Task: estimate the ωB97M-V/C-PCM//B3LYP-D4 result for HF2⁻-induced Si–C bond scission in Si(OH)3–CH3 (low-k OSG cluster model) in aqueous solution (associative pathway, 4 additional explicit waters, etchant concentration 1 mol/L) (remark: this method missed its lab check).
Answer: complexation free energy at 25 °C (reactant complex minus separated reactants) 4.7 kJ/mol, ΔG_TS1 relative to the sum of the isolated reactants (Si–F bond making, T = 25 °C) 63.7 kJ/mol, G_rel of the intermediate (adduct, 25 °C, separated reactants as reference) 40.5 kJ/mol, ΔG of TS2 vs. separated reactants (Si–C cleavage + H transfer, 25 °C) 152.8 kJ/mol and ΔGPC relative to isolated reactants (T = 25 °C) -96.6 kJ/mol